According to WC, CdBeZnHgTe4 (I-4) has an average volume per atom of 29.3 Å^3/atom.
At the r²SCAN level, Cu2SiSe3 (Cm) shows an average volume per atom of 20.7 Å^3/atom.
According to PET-OMAD-S (machine-learned potential), MgGeSb$_{2}$ (No. 156) has an average volume per atom of 31.5 Å^3/atom.
According to r²SCAN, MgZn3Se2Te2 (Cmm2) has an average volume per atom of 26.5 Å^3/atom.
At the PET-OMat-S (machine-learned potential) level, Nb$_{3}$W$_{6}$TaMo$_{2}$ (No. 71) shows an average volume per atom of 16.7 Å^3/atom.
At the PET-MAD-S 1.6 (machine-learned potential) level, Pt7Ga2Sn (I4/mmm) shows an average volume per atom of 16.4 Å^3/atom.
According to HSE06, Pb4AsI5 (C2/m) has an average volume per atom of 40.7 Å^3/atom.
According to HSE06+D3, Ga$_{4}$Al$_{4}$Te$_{3}$SeS$_{4}$ (No. 156) has an average volume per atom of 26.0 Å^3/atom.
At the r²SCAN level, Y$_{3}$AsS$_{2}$ (No. 164) shows an average volume per atom of 22.3 Å^3/atom.
According to PBEsol, Hf$_{2}$ScRh$_{2}$In$_{3}$ (No. 40) has an average volume per atom of 19.2 Å^3/atom.
According to r²SCAN, MgScGaSe4 (P222) has an average volume per atom of 27.5 Å^3/atom.
According to PET-OMat-S (machine-learned potential), KNa$_{2}$P (No. 59) has an average volume per atom of 28.8 Å^3/atom.